Calculated properties

compound	system	method	remark	result
fluorosilicate glass (SiOF) with 7 atomic percent fluorine (model composition Si$_{36}$F$_{8}$O$_{68}$)	reaction Si-F + HCl → Si-Cl + HF of one molecule with one Si-F bond, attack at Si with bonds of 1.58 Å to F and 1.60, 1.61 and 1.61 Å to O, leaving F attached to 1 Si, at one 1.58 Å bond selected for a low-energy TS	transition-state theory on r2SCAN+rVV10	not checked against measurements; the glass is a bond-switching model; no tunnelling or back reaction	log10 prefactor (s⁻¹, incl. ZPE term, 25 °C) 13.1; log10 of the first-order rate constant in s⁻¹ at 400 °C for a molecule adjacent to the bond 0.1; common logarithm of the rate per bond in s⁻¹ at sorption equilibrium with 1 bar of gas at 400 °C -5.0; log10 prefactor (s⁻¹, incl. ZPE term, 400 °C) 12.4; log10 of the first-order rate constant in s⁻¹ at 900 °C for a molecule adjacent to the bond 5.1; common logarithm of the rate per bond in s⁻¹ at sorption equilibrium with 1 bar of gas at 900 °C -0.5
amorphous InGaZnO4 (cooled at 270 K/ps)	Ga atom (bonded to 4 O; 3.25 Å from the defect) at an O vacancy holding two H (charge 0; as two H on metals; the missing O was bonded to 2 In, 1 Ga and 1 Zn; nearest metals Ga at 1.8 Å, In at 2.2 Å, In at 2.3 Å, Zn at 2.3 Å and In at 3.6 Å)	DFT (r2SCAN)	not checked against measurements; a learned potential made the glass; with the core hole its sign may differ	Ga 1s binding energy shift in the initial-state approximation, relative to the Ga mean in the pristine film 0.36 eV; Ga 1s binding energy shift in the initial-state approximation, relative to the same atom without the defect 0.32 eV
wurtzite CoO(0001) with 5.7 bridging OH per nm² (a model of cobalt's native oxide)	reaction Ru(tmm)(CO)3 → Ru(tmm)(CO)2* + CO (Ru(tmm)(CO)3 = tricarbonyl(trimethylenemethane)ruthenium) at a full inhibitor layer of acetic acid (bound by AcOH + OH* → C2H3O2* + H2O; 5.7 per nm²), 1.40 nm² cell, gas at 10 Pa	transition-state theory on rev-vdW-DF2//r2SCAN+rVV10	not checked against measurements; from a constrained structure, not a true saddle; this method nearly closes the oxide's gap; with estimated vibrations	base-10 logarithm of the unimolecular rate constant from the adsorbed state in s⁻¹ at 250 °C -38.8
a-SiCN:H with 21 at.% H (modeled as Si$_{46}$N$_{32}$C$_{26}$H$_{28}$)	one Cl2 molecule, energetically preferred site in one glass model, centered 1.57 Å from the nearest atom of the unperturbed network, closest approach Cl–N at 2.03 Å, guest at rest	r2SCAN+rVV10	the glass is a bond-switching model; for the intact gas, which may also react with the glass; the gas is partly an ion, which semilocal DFT favours	harmonic wavenumber ν̃ of the highest-frequency guest mode in a rigid glass matrix 360 cm^-1; 2nd highest guest harmonic frequency in the frozen-host approximation 310 cm^-1; 3rd highest harmonic vibrational wavenumber of the guest in the rigid glass 250 cm^-1; 4th highest harmonic eigenfrequency of the guest with the glass immobilised 210 cm^-1; 5th highest harmonic eigenfrequency of the guest with the glass immobilised 160 cm^-1; 6th highest harmonic eigenfrequency of the guest with the glass immobilised 100 cm^-1
gas-phase dissociative ionization e⁻ + Hf(EtCp) → Hf + EtCp⁺ + 2 e⁻	-	ωB97M-V//ωB97X-D3(BJ)	not checked against measurements; an atom's spin-orbit lowering may be too small; a ground state's spin is unsure	thermodynamic threshold energy at 0 K 12.08 eV
gaseous Ga(py)Br3	from the crystal with space group P21/c, 4 formula units per primitive cell	rev-vdW-DF2	-	magnitude of the molecular dipole 8.81 D; average length of the Ga–Br bonds 2.321 angstrom; average length of the Ga–N bonds 2.061 angstrom
monomeric trimethylaluminum on bare InAs(110)	associative (non-dissociative) adsorption at 0.64 nm⁻²	ωB97M-V//r2SCAN+rVV10	the same calculation in r2SCAN+rVV10 missed its lab check; counts from the monomer, though the vapour can be largely dimers	ΔE$_{ads}$ (negative means binding) -1.22 eV
clean W(110)	reaction Hf(NMe2)4 → Hf(NMe2)3* + NMe2* (Hf(NMe2)4 = tetrakis(dimethylamido)hafnium) at a full inhibitor layer of trichloro(propyl)silane (bound by Si(nPr)Cl3 → SiC3H7* + 3 Cl*; 1.3 per nm²), 1.48 nm² surface unit cell	optB88-vdW//r2SCAN+rVV10	not checked against measurements; the inhibitors move aside, over an unknown barrier	ΔE, separated reactants → adsorbed products -2.04 eV
amorphous indium gallium zinc oxide with an atomic ratio of In:Ga:Zn = 3:2:1	O atom (bonded to 1 In, 1 Ga and 1 Zn at 1.86 to 2.13 Å), melt-quench model no. 2, without defects	HSE06 on r2SCAN geometries	such values missed their lab check; a learned potential made the glass	C_Q(¹⁷O) 3.52 MHz
slab model of the orthorhombic Pca21 ZrO$_{2}$ (110) surface (free-standing, 8 cation layers)	unpassivated surfaces, 2×1 lateral cell, c as the polar axis	r2SCAN+rVV10	not checked against measurements; the k-mesh can miss a band edge	average bulk-based EA of the two surfaces 1.72 eV
freestanding (101)-oriented tetragonal Hf$_{0.5}$Zr$_{0.5}$O$_{2}$ (P42/nmc) thin film with a thickness of 5 cation layers	indexed on a 3.6 × 3.6 × 5.2 Å cell, Hf and Zr in alternate planes, with 1 × (3 O replaced by 2 N) on each face per 45 Å² cell	one-shot HSE06 on r2SCAN+rVV10 orbitals and geometries	this method missed its lab check; it may have no barrier to the lower form; only metastable; the k-mesh can miss a band edge	ionization energy from the bulk VBM at the surface with the higher vacuum level 8.54 eV; ionization energy from the bulk VBM at the surface with the lower vacuum level 8.19 eV
aqueous half-reaction [Cu(C5H7NO4)(H2O)3] + e⁻ ⇌ [Cu(C5H7NO4)(H2O)]⁻ + 2 H2O	ligand, in any protonation state: L-glutamate	ωB97M-V/C-PCM//B3LYP-D4 with no outer waters and a literature proton hydration energy	the same calculation in ωB97M-V/SMD missed its lab check	standard half-cell reduction potential versus SHE 0.07 V
(0001) surface of β-Si$_{3}$N$_{4}$ with 6.0 OH and 6.0 NH groups per square nanometre	tricarbonyl(1,3-cyclohexadiene)ruthenium adsorbed, 1.50 nm² surface unit cell	r2SCAN+rVV10	not checked against measurements; the slab has a lower form	molecular ΔE$_{ads}$ (negative for binding) -0.69 eV
isolated neutral Br–Rh diatomic system	lowest-energy state found, with respect to the isolated atoms	scalar-relativistic CCSD(T)	not checked against measurements	pair interaction energy at an interatomic distance of 1 Å 178.8 eV; pair interaction energy at an interatomic distance of 1.1 Å 110.5 eV; pair interaction energy at an interatomic distance of 1.2 Å 68.17 eV; pair interaction energy at an interatomic distance of 1.3 Å 41.88 eV; pair interaction energy at an interatomic distance of 1.4 Å 25.33 eV; pair interaction energy at an interatomic distance of 1.5 Å 14.77 eV
amorphous Al$_{2}$O$_{3}$ film surface with an areal OH density of 7.2/nm²	reaction [C5H7O2]* + Mo(NtBu)2(NMe2)2 → NMe2* + [C5H7O2]Mo(NtBu)2(NMe2)* (Mo(NtBu)2(NMe2)2 = bis(tert-butylimido)bis(dimethylamido)molybdenum) at a full inhibitor layer of acetylacetone (enol) (bound by Hacac + OH* → C5H7O2* + H2O; 3.6 per nm²), less one molecule per cell,, 1.11 nm² supercell, gas pressure 10 Pa	transition-state theory on optB88-vdW//r2SCAN+rVV10	not checked against measurements; a lower path may exist; crowded by its periodic images; one patch of a glass that a learned potential made; the slab has a lower form; with estimated vibrations	base-10 logarithm of the unimolecular rate constant from the adsorbed state in s⁻¹ at 250 °C -18.1
amorphous SiO$_{2}$ film surface with an areal OH density of 4.1/nm²	reaction O-[C5H15N2Si]* + MoO2Cl2 → O-MoOCl2(O[C5H15N2Si])* at a full inhibitor layer of tris(dimethylamino)(methyl)silane (bound by SiMe(NMe2)3 + H* → SiC5H15N2* + C2H7N; 1.4 per nm²), less one molecule per cell,, 1.45 nm² surface unit cell	optB88-vdW//r2SCAN+rVV10	not checked against measurements; one patch of a glass that a learned potential made; the slab has a lower form	transition-state energy relative to the separated reactants 1.26 eV; barrier height measured from the adsorbed state 2.16 eV; ΔE, separated reactants → adsorbed products -0.16 eV